Computed values

1. bare α-Al2O3(0001), ordered monolayer of the phosphonic acid C2H7O3P (R-PO(OH)2 → RPO3H* + H*, R = ethyl, H* on a surface anion), 5.11 molecules per nm², 1 per cell: BEEF-vdW on rev-vdW-DF2 geometries (remark: this kind of calculation missed its lab check; such changes were mostly too negative; protons moved, so the layer isn't quite the equation's product; includes a rearrangement of the surface) work function shift ΔΦ on coating (vacuum-level step, excluding band bending) -0.05 eV
2. pristine (100) facet of Cu, ordered monolayer of the thiol C12H23F3S (R-SH → RS* + ½ H2, R = 12,12,12-trifluorododecyl), 4.51 molecules per nm², 2 per cell: r2SCAN+rVV10 on rev-vdW-DF2 geometries (remark: this kind of calculation missed its lab check; without the metal adatoms that real thiolates bind; such changes were mostly too negative) ΔWF upon coating 0.23 eV
3. adsorbate-free monoclinic HfO2(-111) surface, ordered monolayer of the phosphonic acid C8H19O3P (R-PO(OH)2 → RPO3H* + H*, R = octyl, H* on a surface anion), 2.29 molecules per nm², 1 per cell: r2SCAN+rVV10 on rev-vdW-DF2 geometries (remark: this kind of calculation missed its lab check; such changes were mostly too negative; protons moved, so the layer isn't quite the equation's product) work function shift ΔΦ on coating (vacuum-level step, excluding band bending) -1.25 eV
4. pristine (110) facet of Mo, ordered monolayer of the thiol C18H38S (R-SH → RS* + ½ H2, R = octadecyl), 4.09 molecules per nm², 2 per cell: r2SCAN+rVV10 on rev-vdW-DF2 geometries (remark: this kind of calculation missed its lab check; such changes were mostly too negative) ΔWF upon coating -2.03 eV
5. pristine (110) facet of W, ordered monolayer of the thiol C12H26S (R-SH → RS* + ½ H2, R = dodecyl), 4.04 molecules per nm², 2 per cell: optB88-vdW on rev-vdW-DF2 geometries (remark: this kind of calculation missed its lab check; such changes were mostly too negative; noisy by about 0.05 eV) ΔWF upon coating -2.03 eV